{"formula": "InK2Cl4F", "sg": "P4/mmm", "xc": "r2SCAN+rVV10", "splitting of the top two valence bands [eV]": 0.07}
{"formula": "PbCa2BaCl8", "sg": "P2/m", "xc": "r2SCAN shifted to the HSE06 gap + SOC", "n(0)": 1.77, "optical dielectric constant": 3.12, "index of refraction at 589 nm": 1.81, "long-wavelength refractive-index anisotropy": 0.033, "birefringence at a wavelength of 589 nm": 0.034, "Abbe's number": 28}
{"formula": "Ga4Ba7As9", "sg": "Pmmn", "xc": "r2SCAN+rVV10", "remark": "metallic, and in good metals electrons carry most of the heat", "Pugh's ductility index (B/G)": 1.95, "longitudinal speed of sound [km/s]": 3.67, "sound velocity vT (shear mode) [km/s]": 2.02, "mean sound velocity vm [km/s]": 2.26, "Debye temperature θD [K]": 218, "minimum lattice thermal conductivity [W/m·K]": 0.45}
{"formula": "SnLa4Se2S", "sg": "Imma", "xc": "r2SCAN+rVV10", "Fermi-level density of states [per eV per atom]": 0.40}
{"formula": "SnCrSe3", "sg": "R-3", "xc": "r2SCAN+rVV10", "Vzz(Se) [×10²¹ V/m²]": 24.2, "selenium electric field gradient (EFG) asymmetry parameter": 0.28}
{"formula": "Mo2WTa2Si3", "sg": "Ibam", "xc": "r²SCAN", "shear modulus G [GPa]": 134, "tensile modulus [GPa]": 342, "Poisson's ratio ν": 0.27, "mass per unit volume [g/cm^3]": 11.5, "inverse volume compressibility [GPa]": 248, "universal elastic anisotropy index": 0.15}
{"formula": "ScNiIO6", "sg": "P-31c", "xc": "r²SCAN", "mean Bader effective charge QB of Ni [e]": 1.42, "mean Bader effective charge QB of Sc [e]": 2.12, "mean Bader effective charge QB of I [e]": 3.61, "mean Bader effective charge QB of O [e]": -1.19}
{"formula": "AgPdLaCa", "sg": "F-43m", "xc": "r²SCAN", "reflectance (λ = 450 nm) [%]": 37, "reflectance (λ = 550 nm) [%]": 56, "reflectance (λ = 633 nm) [%]": 49, "reflectance (λ = 650 nm) [%]": 48}
{"formula": "FeYbKO3", "sg": "Cmcm", "xc": "r2SCAN+U", "saturation magnetisation μ_0M_s [T]": 0.35}
{"formula": "InBaF6", "sg": "P2/c", "xc": "r²SCAN", "effective mass of electrons at an angle of 6° to the crystallographic a axis [m0]": 6.8}
{"formula": "TbCe2Cs3S6", "sg": "C2/m", "xc": "HSE", "remark": "4f levels left out", "calculated bandgap energy [eV]": 2.9}
{"formula": "Al7S10", "sg": "R32", "xc": "r2SCAN shifted to the HSE06 gap", "n(0)": 2.13, "optical dielectric constant": 4.53, "index of refraction at 589 nm": 2.20, "long-wavelength refractive-index anisotropy": 0.010, "birefringence at a wavelength of 589 nm": 0.012, "Abbe's number": 23}